Calculated properties

[HSE06] monoclinic HfO2, Te on the O site (TeO), on the O site with 3 Hf neighbours at a mean 2.08 Å, net spin 0 μB at charge +2 and 1 μB at charge +1 (remark: it has rearranged away from the named sites; one charge is never the lowest (negative U); such values missed their lab check): Franck–Condon relaxation energy in charge state +2 after a vertical transition from charge state +1 = 1.63 eV, mean number of phonons emitted (Huang–Rhys factor) on relaxing in charge state +2 from the charge +1 geometry = 65, accepting-mode phonon energy ħΩ for charge state +2, along the +2/+1 configuration coordinate = 22 meV, Franck–Condon relaxation energy in charge state +1 after a vertical transition from charge state +2 = 1.75 eV, mean number of phonons emitted (Huang–Rhys factor) on relaxing in charge state +1 from the charge +2 geometry = 82, accepting-mode phonon energy ħΩ for charge state +1, along the +2/+1 configuration coordinate = 19 meV